Computed values

crystal	symmetry	method	net magnetization [μB per atom]
CsGaAl2As2Te2	P42/mmc	HSE06+D3	0.00